DFT results

| Crystal | Case | Theory | Remark | Bader atomic charge of the Ru atom taking part in the reaction, at the transition state [e] | Bader atomic charge of the C atom taking part in the reaction, at the transition state [e] | Bader atomic charge of the H atom taking part in the reaction, at the transition state [e] |
|---|---|---|---|---|---|---|
| clean Ru(0001) | reaction Ru(EtCp)2 → C14H17Ru* + H* (by C-H scission; Ru(EtCp)2 = bis(ethylcyclopentadienyl)ruthenium) at a full inhibitor layer of hexamethyldisilazane (bound by SiMe3(NHSiMe3) → Si2C6H18N* + ½ H2; 1.9 per nm²), less one molecule per cell,, 1.57 nm² cell | r²SCAN+rVV10 | other bonds change too | 0.08 | -0.34 | -0.04 |